{"formula": "film of Rh(001) on thortveitite-structured Y2Si2O7(111)", "xc": "r²SCAN+rVV10", "remark": "this method failed a lab check: a work of adhesion's change between two substrates", "reversible work per unit area to separate the interface into two free surfaces [J m⁻²]": 1.13, "work of adhesion W_ad (at most 2γ_metal) [J m⁻²]": 1.13, "Young contact angle θ_Y [°]": 129}